DFT results

crystal; symmetry; case; functional; remark; surface formation energy [J m⁻²]
Al₄As₂InP₃; R3m; (112̄0) facet, 8.0 Å thick film; GGA-PBE; -; 0.70
AuAg; R-3m; (11-20) surface, 5.7 Å film; EAM (force field); -; 1.12
Al₃As₂P; P3m1; (112̄0) facet, 4.0 Å thick film; r2SCAN+D3(BJ); doubtful: it includes the strain energy of another functional's geometry; 0.84
HfO₄Zr; P2₁; (001) facet, 10.5 Å thick film; PET-MAD-S 1.6+D3(BJ) (machine-learned potential); -; 3.07
CdMgSe₂; Pmn2₁; (010) facet, 8.5 Å thick film; GGA-PBEsol; -; 0.35
GePdPtSi; Pmc2₁; (010) facet, 12.3 Å thick film; GGA-PBE; -; 1.63
In₂O₃; C2/m; (100) facet, 12.9 Å thick film; MACE-MPA-0 (machine-learned potential); -; 0.51
Cd₂Se₂Te₃Zn₃; R3m; (112̄0) facet, 4.4 Å thick film; MACE-MPA-0 (machine-learned potential); -; 0.15
rocksalt LuN; -; (001) facet, 7.0 Å thick film; GGA-PBE; doubtful: it includes the strain energy of another functional's geometry; 1.17
AlN₂Sc; P3m1; (112̄0) facet, 8.3 Å thick film; PET-OMat-S (machine-learned potential); -; 1.38
γ-TeO2; P212121; (001) surface, 13.2 Å film; GGA-PBE; -; 0.44
C₂MoW; Imm2; (100) facet, 5.8 Å thick film; PET-OMAD-S (machine-learned potential); -; 3.75
Al₂GaNP₂; Imm2; (100) facet, 9.0 Å thick film; GGA-PBEsol; -; 0.94
C₂GeSi; R3m; (112̄0) facet, 4.7 Å thick film; AM05; doubtful: it includes the strain energy of another functional's geometry; 2.05
PdNiGe2; Pmn21; (100) surface, 3.5 Å film; PET-OMAD-S (machine-learned potential); -; 1.29
LiO₃Ta; Cmcm; (010) facet, 3.8 Å thick film; GGA-PBEsol; -; 3.19